Calculated properties

formula	symmetry	functional	calculated smallest direct gap [eV]
Ga3PAs2	I-4m2	DFT (PBE)	0.588